{"compound": "amorphous InGaZnO4", "system": "O atom (neighbours Ga at 1.85 Å (which has 4 O), Zn at 1.89 Å (3 O), Zn at 1.98 Å (4 O); 3.93 Å from the defect) at an O vacancy (charge +2; the missing O was bonded to 2 Ga and 1 Zn; nearest metals Zn at 1.8 Å, Ga at 2.2 Å, Ga at 2.3 Å, Zn at 2.9 Å and Zn at 3.4 Å), 1 eV broadening, energy scale calibrated to ZnO's measured peak", "method": "r²SCAN with half a core hole", "remark": "not checked against measurements; a learned potential made the glass", "O K-edge XANES peak height (absolute cross section, peak 1 of 2) [Mb]": 1.28, "O K-edge XAS intensity at the top of peak 2 of 2 (as a cross section) [Mb]": 0.63}
{"compound": "reactant complex of the gas-phase reaction Al(CH3CH(CH3)O)(CH3)2 + cyclo[NHSiH2NHSiH2] → Al(cyclo[NSiH2NHSiH2])(CH3)2 + CH3CH(CH3)OH", "system": "singlet; second reactant: a molecular model of a silazane ring of two Si; surface modeled: silicon nitride", "method": "ωB97X-D3(BJ)", "net charge of the first reactant fragment from Hirshfeld population analysis [e]": -0.25}
{"compound": "dried a-SiO₂ substrate with strained Si exposed at the surface and free OH at 1.4 groups/nm²", "system": "reaction O-H* + B2H6 → O-B2H5* + H2, lateral cell area: 1.45 nm²", "method": "ωB97M-V//r²SCAN+rVV10", "remark": "not checked against measurements; one patch of a glass that a learned potential made; other bonds change too; the gaseous product is hardly bound there; the slab has a lower form", "reaction energy before product desorption, relative to the separated reactants [eV]": 0.04}
{"compound": "Si(100)-(2×1) with two Cl atoms per dimer, one at each end", "system": "C atom (in C3H6O; bonded to O and 2 C, and to Si of the surface) of reacted acetone (inserted into a surface Si-Si bond), coverage = 0.85/nm2", "method": "PBEsol ΔSCF on r²SCAN+rVV10 geometries", "remark": "not checked against measurements; other products may be lower", "core-level C 1s binding-energy shift (relative to C bonded to O and 2 C in gaseous acetone) [eV]": -2.56}
{"compound": "dissociative electron ionisation of an isolated MgI(NH₂) molecule giving neutral Mg(NH₂), I⁺ and 2 outgoing electrons", "method": "PBE0-D3(BJ)//ωB97X-D3(BJ)", "remark": "not checked against measurements", "thermodynamic threshold energy at 0 K [eV]": 13.81}
{"compound": "CH₃C(CH₂)C(C)CH₂ on the (101̄5) surface of ruthenium", "method": "rev-vdW-DF2", "remark": "this method missed its lab check", "formation energy referenced to gas-phase CH₄ and H₂ [eV]": 3.50}
{"compound": "SiHCl₂ on the (111) surface of molybdenum", "method": "rev-vdW-DF2", "remark": "some starts fell apart, so it may be short-lived", "q_Bader(ads) [e]": -0.61, "ΔΦ upon adsorption (1 adsorbate per 1.2 nm²) [eV]": 0.10, "top harmonic vibrational frequency of the adsorbed species [1/cm]": 1588}
{"compound": "BH(NH₂)⁻ formation through loss of neutral NH₂ in DEA to gaseous BH(NH₂)₂", "method": "ωB97M-V//ωB97X-D3(BJ)", "remark": "not checked against measurements", "thermodynamic threshold energy at 0 K [eV]": 5.69}
{"compound": "monoclinic HfO2", "system": "Tc at the Hf position, total spin moment of 0 μB in the +3 charge state and 1 μB in the +2 charge state", "method": "HSE06", "remark": "the host itself traps this carrier about as well", "E(+3/+2) - E_VBM [eV]": 0.42, "E_CBM - E(+3/+2) [eV]": 5.30}
{"compound": "conversion of ZnF* + H* to Zn* + HF* over the tungsten (110) surface", "method": "rev-vdW-DF2", "remark": "the saddle is only one stage's, and another may be higher; DFT didn't follow the whole path", "r(Zn···F) of the scissile bond in the transition structure [Å]": 2.05, "F-H separation at the saddle point for the nascent bond [Å]": 1.22, "TS imaginary mode frequency with a frozen slab (absolute value) [1/cm]": 1016, "net Bader charge of the adsorbate at the transition state [e]": -0.23, "zero-point energy contribution to the forward activation barrier [eV]": -0.09}
{"compound": "Rh(CH2CHCH2)(CO)2 adsorbed on Rh(211)", "method": "r²SCAN+rVV10//rev-vdW-DF2", "remark": "the same calculation in rev-vdW-DF2 missed its lab check; the slab's lower magnetic state isn't used", "adsorption energy E_ads (negative = bound) [eV]": -4.90, "E_f (vs. Rh(s), CH₄(g), H₂O(g), H₂(g)) [eV]": 3.71}
{"compound": "loss of one F atom from adsorbed TiH(NH)F to the N/Ti-terminated TiN(100) surface, leaving TiH(NH)* and F*", "method": "rev-vdW-DF2", "remark": "this method missed its lab check", "activation energy from the adsorbed reactant [eV]": 1.83}